Computed values

Formula & System & Method & Remark & Lower limit of log10 of the uptake-rate ratio W(110)/Si3N4 at 250 °C & log10(uptake rate on W(110) / uptake rate on Si3N4) at 250 °C, upper limit \\
\hline
pristine W(110) compared with an amorphous Si3N4 surface carrying 4.3 NH2 and 4.3 NH groups per nm² & initial uptake of WCl5 after the inhibitor acetylacetone (enol) (100 Pa; a layer with a one-molecule gap in each cell wherever it stays), precursor at 10 Pa & transition-state theory on optB88-vdW//r²SCAN+rVV10 (no better than guessing on published processes) & r2SCAN+rVV10 missed its lab check on sticking probabilities; first steps on ideal surfaces, not a film's selectivity; one patch of a glass that a learned potential made; the limits are for a further step that takes 1 s or no time; the slab has a lower form; this approach missed its lab check on selectivity; uptake on W(110) may be too high & 0.0 & 7.6 \\